Mg3Nb6O11 (01-12) covered by InGaAs2 (100) [zincblende (110)] | r2SCAN+rVV10 with HSE06 band edges | valence band offset ΔEv (positive if lower in Mg3Nb6O11): -0.0296 eV | conduction band offset ΔEc (positive if lower in Mg3Nb6O11): -0.652 eV
SrNb2O6 (101)/MoSe2 (0001) | r2SCAN+rVV10 | work of separation: 0.291 J m⁻² | closest atomic contact across the interface: 2.89 Å | interface dipole: 0.340 eV